Computed values

InGaZnO4 in the R3m structure with 11.1% Ti occupancy of the Ga positions (dopant density 1.4×10²¹ cm⁻³), crystal with Ga and Zn in separate layers, periodic array of neutral dopants, at the undoped r2SCAN lattice, no spin-orbit coupling; TASK on r2SCAN geometries (remark: the same calculation in HSE06 missed its lab check; the band is ill-defined, so it's taken as rigid; dopant states pin the Fermi level, so the carrier count is an estimate); Fermi level above the valence band edge 3.900 eV; rise of the absorption edge 1.235 eV